crystal	case	functional	remark	result
barrier-top configuration for C diffusion into ferromagnetic Ni(111)	2.1 C/nm², most stable surface site ↔ most stable subsurface site within the top 2.15 Å	rev-vdW-DF2	-	wavenumber ν̃ of the lower of two localised C modes across the path in a static lattice 772 cm^-1; C vibrational frequency (higher of two transverse modes, frozen lattice) 809 cm^-1
added carbon atom in amorphous Ta50N32O18	one supercell, lowest-energy site, neighbors Ta 2.09, Ta 2.10, Ta 2.20, Ta 2.21, Ta 2.22, Ta 2.27 Å	r2SCAN meta-GGA	a most stable site has a host atom moved to another place, and a lower one may have been missed; a learned potential made the glass	ω_min of the three C vibrational modes in the frozen-host approximation 595 cm^-1; median of the three carbon vibration frequencies in the frozen-host approximation 640 cm^-1; wavenumber of the highest of three localised carbon modes in a rigid host 775 cm^-1
an extra C atom in amorphous Ru70Ta30	in one cell, at the most stable site, with nearby atoms Ru 1.98, Ru 2.01, Ru 2.12, Ru 2.14, Ta 2.15, Ta 2.31 Å away	r2SCAN meta-GGA	a learned potential made the glass	ω_min of the three C vibrational modes in the frozen-host approximation 423 cm^-1; median of the three carbon vibration frequencies in the frozen-host approximation 593 cm^-1; wavenumber of the highest of three localised carbon modes in a rigid host 702 cm^-1
an extra C atom in amorphous TiSi	in one cell, at the most stable site, with nearby atoms Ti 2.06, Ti 2.10, Ti 2.13, Ti 2.19, Ti 2.19, Ti 2.21 Å away	r2SCAN meta-GGA	a most stable site has a host atom moved to another place, and a lower one may have been missed; a learned potential made the glass	ω_min of the three C vibrational modes in the frozen-host approximation 517 cm^-1; median of the three carbon vibration frequencies in the frozen-host approximation 545 cm^-1; wavenumber of the highest of three localised carbon modes in a rigid host 590 cm^-1
added carbon atom in amorphous TaC	in one cell, at the highest saddle of the easiest endless path, with nearby atoms C 1.46, Ta 2.01, Ta 2.04, Ta 2.11 Å away	r2SCAN meta-GGA	a learned potential made the glass; no mode is imaginary here, as the unstable one also moves the host	ω_min of the three C vibrational modes in the frozen-host approximation 240 cm^-1; median of the three carbon vibration frequencies in the frozen-host approximation 782 cm^-1; wavenumber of the highest of three localised carbon modes in a rigid host 826 cm^-1